DD-RSH-CAM run on arsenic(III) selenide (As₂Se₃) in C2/m, substitutional Er impurity at the As site (ErAs), Wyckoff position 4i, 6-fold coordinated by Se, average bond length 2.68 Å (remark: this charge state isn't settled) finished: r_min(Er–Se), charge state q = 0 = 2.79 Å, displacement of Er from the lattice site in charge state 0 = 0.18 Å, r_min(Er–Se), charge state q = -2 = 2.78 Å, displacement of Er from the lattice site in charge state -2 = 0.21 Å